Computed values

| Compound | Symmetry | Case | experiment | Theory | Remark | Result |
|---|---|---|---|---|---|---|
| WCr2B4 | Immm | - | - | DFT-r2SCAN | - | interband ε2 at 3 eV 15; interband ε2 at 5 eV 9.9 |
| Y-Pd-Al compound YPdAl₃ | Pnma | - | - | DFT-r2SCAN | - | hyperbolic spectral bandwidth Δ(ħω) 0.00 eV; average interband dielectric loss factor ε″ over the 800–2500 nm band 34 |
| Ba2Ag4SbAs3 | P-4m2 | - | - | DFT-HSE06 | - | computed band gap including spin-orbit coupling 0.00 eV |
| neptunium iridium phosphide NpIr₂P₂ | P4/nmm | recoil-free γ-ray resonance absorption by iridium-193 | - | DFT-r2SCAN | - | average isomer shift relative to Ir metal -0.13 mm/s |
| Pb8Cd(BO3)6 | R-3 | - | density = 7.159 g/cm³ (X-ray density) | DFT-r2SCAN | - | hull distance 1 meV atom⁻¹; cohesive energy Ec 5.30 eV atom⁻¹; mass density 6.92 g/cm³; DFT+SOC formation energy -1.842 eV atom⁻¹ |
| sodium lithium lead bromide NaLiPbBr₄ | Imma | - | - | r²SCAN+rVV10 | - | hull distance 33 meV atom⁻¹; cohesive energy Ec 3.11 eV atom⁻¹; mass density 4.41 g/cm³; DFT+SOC formation energy -1.387 eV atom⁻¹ |
| BiGaSeO6 | P-31c | - | - | DFT-r2SCAN | - | effective mass of electrons in the (001) plane 0.52 m_0; electron effective mass along the c axis 0.55 m_0 |
| Sr-Pt-Al compound SrPt₂Al₃ | C2/m | - | - | DFT-r2SCAN | - | hyperbolic spectral bandwidth Δ(ħω) 0.00 eV; average interband dielectric loss factor ε″ over the 800–2500 nm band 51 |
| PtBr₂ (platinum(II) bromide) | R3̄m | - | PtBr2 (phase not stated): cohesive energy = 2.96 eV per atom (heats of formation), density = 6.65 g/cm³ (298 K), formation enthalpy = -80 kJ/mol (298 K) | r²SCAN+rVV10 | - | hull distance 33 meV atom⁻¹; cohesive energy Ec 3.29 eV atom⁻¹; mass density 7.28 g/cm³; DFT+SOC formation energy -0.234 eV atom⁻¹ |
| silver palladium tin fluoride Ag₂PdSnF₈ | P1̄ | - | - | DFT-r2SCAN | - | stiffness coefficient c24 -0.9 GPa; stiffness coefficient c25 0.8 GPa; stiffness coefficient c26 -8.1 GPa; stiffness coefficient c34 0.4 GPa; stiffness coefficient c35 -1.5 GPa; stiffness coefficient c36 -6.9 GPa |
| gallium zirconium bromide Ga₂ZrBr₆ | P2₁/c | - | - | r²SCAN+rVV10 | - | nearest-neighbour bond length d(Zr–Br) 2.62 Å; nearest-neighbour bond length d(Ga–Br) 3.01 Å |
| yttrium nickel rhodium silicide Y₂NiRh₂Si₃ | Amm2 | - | - | DFT-r2SCAN | - | hyperbolic spectral bandwidth Δ(ħω) 0.00 eV; average interband dielectric loss factor ε″ over the 800–2500 nm band 32 |
| NaTlP₂O₇ | P1̄ | - | - | r²SCAN shifted to the HSE06 gap | - | photon energy hν at the 1 per micron onset of direct absorption 4.19 eV; computed onset–gap separation (E_onset − E_gap) 0.64 eV; photon energy hν at the 10 per micron onset of direct absorption 4.90 eV; direct absorption coefficient at 589 nm 0.00 per μm; maximum theoretical PV efficiency for a 0.5-micrometer-thick absorber (direct absorption only) 0.0 % |
| Zr2Cu3AuAl2 | P3m1 | - | - | DFT-r2SCAN | - | Fermi-level density of states 0.38 per eV per atom |
| K₂ClF₆ | C2/m | - | - | r²SCAN shifted to the HSE06 gap | - | static refractive index n(0) 1.97; clamped-ion dielectric permittivity ε(∞) 3.87; optical birefringence (λ → ∞) 0.636; birefringence at 589 nm 5.682; photon energy hν at the 1 per micron onset of direct absorption 1.93 eV; computed onset–gap separation (E_onset − E_gap) 0.00 eV |
| actinium bismuth oxide AcBiO₄ | P2₁/c | - | - | DFT-r2SCAN | - | V/N 15.8 A^3/atom |
| Rb2PbPuTe4 | P2/m | - | - | r²SCAN+rVV10 | - | number of 4p electrons per rubidium atom in filled states 6.0; barycentre of the filled part of the Rb 4p band referenced to the valence band edge Ev -11.12 eV; number of 6s electrons per lead atom in filled states 1.9; barycentre of the filled part of the Pb 6s band referenced to the valence band edge Ev -6.99 eV; number of 6p electrons per lead atom in filled states 1.8; number of 6d electrons per plutonium atom in filled states 2.3 |
| Ge3SiTe4 | Pmn21 | - | - | r²SCAN+rVV10 | - | number of 4s electrons per germanium atom in filled states 1.9; barycentre of the filled part of the Ge 4s band referenced to the valence band edge Ev -7.73 eV; number of 4p electrons per germanium atom in filled states 2.2; number of 3p electrons per silicon atom in filled states 2.3; number of 5s electrons per tellurium atom in filled states 1.8; barycentre of the filled part of the Te 5s band referenced to the valence band edge Ev -11.77 eV |
| Mn4FeCo3 | Immm | - | - | DFT-r2SCAN | - | ρ × λ (worst axis) 231 ×10⁻¹⁶ Ω m² |
| rubidium lithium cobalt bromide RbLiCo₂Br₈ | P1̄ | - | - | DFT-HSE06 | - | computed minimum direct energy gap 1.99 eV |
| Ni-Pd-Cu compound Ni₄PdCu | C2/m | - | - | DFT-r2SCAN | - | stiffness coefficient c44 114 GPa; stiffness coefficient c55 69.4 GPa; stiffness coefficient c66 104 GPa; stiffness coefficient c15 24.3 GPa; stiffness coefficient c25 1.0 GPa; stiffness coefficient c35 -30.5 GPa |
| gadolinium indium bromide GdInBr₆ | C2 | - | - | r²SCAN+rVV10 | - | E_VBM − E_VBM(opposite spin) 0.05 eV; E_CBM(opposite spin) − E_CBM 0.04 eV |
| TiNi4Pt | P6/mmm | - | - | DFT-r2SCAN | - | plasma frequency 2.54 eV; √⟨v_F²⟩ 2.19 ×10⁵ m/s; ρ0 × λ 20.5 ×10⁻¹⁶ Ω m²; smallest principal plasma frequency 2.22 eV; largest intraband plasma frequency 3.09 eV; ρλ along the most favorable axis 12.1 ×10⁻¹⁶ Ω m² |
| Y-Mg-Cu compound YMg₁₄Cu | P6̄m2 | - | - | DFT-r2SCAN | - | mean Bader atomic volume of yttrium 23.2 Å^3; mean Bader atomic volume of magnesium 18.6 Å^3; mean Bader atomic volume of copper 38.0 Å^3 |
| Ba3La7Cr7Ti3O30 | P1 | - | - | r²SCAN+U | - | magnetic polarization J 0.058 T |
| lanthanum iridium germanide La₂IrGe₃ | Fmmm | - | - | DFT-r2SCAN | - | average interband dielectric loss factor ε″ over the 800–2500 nm band 25 |
| Ca-La-Pt compound CaLaPt₂ | Fm3̄m | - | - | DFT-r2SCAN | - | nearest-neighbour bond length d(Ca–Pt) 3.09 Å; nearest-neighbour bond length d(La–Pt) 3.09 Å |
| cobalt platinum silicide CoPtSi₄ | R3̄m | - | - | DFT-r2SCAN | metallic, and in good metals electrons carry most of the heat | Wiedemann–Franz estimate of κe at T = 300 K 62 W m⁻¹ K⁻¹; Pugh ratio (K/G) 3.33; P-wave velocity VP 5.91 km/s; vt 2.74 km/s; average sound velocity 3.08 km/s; characteristic Debye temperature Θ 380 K; minimum phonon thermal conductivity 1.1 W m⁻¹ K⁻¹ |
| Sc-Fe-Ir compound Sc₄FeIr | C2/c | - | - | DFT-r2SCAN | - | Sc-3d N(EF) per eV per Sc atom 0.71; Fe-3d N(EF) per eV per Fe atom 0.72; Ir-5d N(EF) per eV per Ir atom 0.24 |
| bismuth chromium iodide BiCrI₆ | C2 | - | - | r²SCAN+U+rVV10 | - | mean Bader atomic volume of bismuth 24.2 Å^3; mean Bader atomic volume of chromium 11.8 Å^3; mean Bader atomic volume of iodine 46.1 Å^3 |
| Y8In | I4/mmm | - | - | DFT-r2SCAN | - | Bader partial charge averaged over Y sites 0.25 e; Bader partial charge averaged over In sites -1.99 e |
| gadolinium gold germanide Gd₂AuGe | Amm2 | - | - | DFT-r2SCAN | - | nearest-neighbour bond length d(Au–Ge) 2.83 Å; nearest-neighbour bond length d(Gd–Ge) 3.03 Å; nearest-neighbour bond length d(Gd–Au) 3.04 Å |